Calculated properties

When a surface Hf atom (bonded to 6 O, and to N of the adsorbate; 1.5 Å below the adsorbate-free surface's top heavy atom) beside intact adsorbed trimethyl(pyrrolidino)silane on hydroxylated monoclinic HfO2(-111), with 2.3 terminal OH and 2.3 bridging OH per nm² (coverage 0.76 per nm²) is calculated with PBEsol ΔSCF on r²SCAN+rVV10 geometries (remark: its lab check passed, but had no case like this; its calibration, in a metal, may not carry over; less sure for a transition metal in a compound), the core-level Hf 4f7/2 binding energy (from the vacuum level of the adsorbate-free surface, calibrated to one measured line) is 21.16 eV.